Simulation summary

With VASP (PBEsol), we obtain for GaAs grown at 425 °C with anion share 0, incorporating 32% AlAs and 10^17.5 magnesium atoms per cm³ a common logarithm of the number of holes per cubic centimeter of 17.44, a log10 of the compensating charge concentration in cm⁻³ of 12.86, a log₁₀ solid solubility (cm⁻³) of 17.14 and a supersaturation Δμ of 0.0540 eV. Calculations on RbTa2PS2 (space group #194) with r²SCAN+rVV10 yield a mean atomic volume of 18.9 Å^3/atom. With DFT-PBE, we obtain for BaLaAu (space group #63) an enthalpy of formation of -0.48 eV/atom. Calculations on Li2SeO4·H2O (space group #4) with PET-MAD corrected by r²SCAN, by classical dynamics (remark: an upper limit) yield a log10 Li self-diffusivity (or upper limit) in MD simulations with a DFT-corrected force field at T = 600 K and 2% Li-site vacancy concentration of -6.67 cm²/s and a log Li-ion conductivity (or upper bound) at 600 K with 2% Li vacancies of -1.96 log₁₀ of S/cm.